Calculated properties

With r²SCAN with semicore states, we obtain for a Zn atom (bonded to 4 O at 1.95 to 2.02 Å) in a-InGaZnO<sub>4</sub> (cooling rate 3 K/ps) (defect-free, quenched sample 7) (remark: such values missed their lab check; a learned potential made the glass) a ⁶⁷Zn quadrupole coupling constant (C_Q) of 9.8 MHz.